First-principles data

crystal & symmetry & system & theory & remark & highest Γ-point phonon frequency [cm⁻¹] \\
\hline
Pt$_{2}$Al & I4/mmm, tetragonal & - & MACE-MPA-0 (machine-learned potential) & without LO-TO splitting & 276 \\
Hg$_{7}$S$_{4}$Se$_{3}$ & R3m, rhombohedral & - & DFT (PBEsol) & without LO-TO splitting & 272 \\
W$_{2}$AuPd$_{3}$ & Pmm2, orthorhombic & - & EAM (force field) & without LO-TO splitting & 175 \\
Ti$_{2}$VCN$_{2}$ & Cm, monoclinic & - & PET-OMat-S (machine-learned potential) & without LO-TO splitting & 643 \\
CGeSi$_{6}$ & Cm, monoclinic & - & r2SCAN meta-GGA & without LO-TO splitting & 728 \\
Zn$_{4}$Si$_{3}$GeN$_{8}$ & P1, triclinic & at a pressure of 6 GPa & r2SCAN meta-GGA & without LO-TO splitting & 946 \\
Ti$_{3}$WN$_{2}$ & Imma, orthorhombic & - & DFT (PBEsol) & without LO-TO splitting & 696 \\
LaFBrI & R3m, rhombohedral & - & HSE06+D3 & without LO-TO splitting & 280 \\
Ca2MnO3 & Immm & - & PET-OMat-S (machine-learned potential) & without LO-TO splitting & 684 \\
ZrSi2 & Cmcm & - & PET-OMat-S (machine-learned potential) & without LO-TO splitting & 423 \\
KLi2VO4 & I-42m & - & SevenNet-l3i5 (machine-learned potential) & without LO-TO splitting & 794 \\
Ti$_{4}$Cr & I4/m, tetragonal & (001) plane strained biaxially by +3% & CHGNet 0.3.0 (machine-learned potential) & without LO-TO splitting & 185 \\